Simulation summary

1. cubic RhCoZrMg (F-43m): r2SCAN ħω_p (intraband, unscreened) 3.94 eV, energy of the lowest plasmon mode 14.02 eV, αs (opaque sample) 46 %, T_vis of a 10 nm film 25 %, mean interband ε″ (800–2500 nm) 25
2. rhombohedral GaZnMg6Ba2 (R-3m): r2SCAN ħω_p (intraband, unscreened) 2.40 eV, lowest principal unscreened plasma frequency 2.08 eV, energy of the lowest plasmon mode 9.53 eV, quasi-static Q_LSPR (−ε1/ε2) at 633 nm 0.45, αs (opaque sample) 35 %, T_vis of a 10 nm film 22 %